DFT results

crystal & symmetry & case & method & remark & result \\
\hline
NaLi2Au3C6 & R32 & - & SevenNet-l3i5+D3(BJ) (machine-learned potential) & - & maximum phonon frequency at Γ (simulation cell) 1994 cm⁻¹; mixing enthalpy with respect to P-6m2 LiAuC2 and P-6m2 NaAuC2 -3.968 meV/atom \\
TiMoSe3Te & P3m1 & - & DFT-LDA & doubtful: it includes the strain energy of another functional's geometry & E_form -0.73 eV per atom \\
Lu6P3TeSe2 & C2/m & - & HSE06 hybrid DFT & - & mean atomic volume 22.6 Å³/atom \\
Co3Ga2Ge & Cmmm & +1.2% shear strain between [100] and [001] & r2SCAN meta-GGA & - & electronic density of states near the Fermi level (within about 0.2 eV) 0.343 states/eV per atom; spin polarization ratio near the Fermi energy 25.40 %; largest local magnetic moment (spin contribution) 0.756 μB; ΔE vs. the undeformed cell 0.507 meV/atom; shear stress τ 1.148 GPa \\